Simulation summary

Within r2SCAN, Cs₂CuAuCl₆ [I4/mmm, #139] is found to have a V/N of 28 Å^3/atom.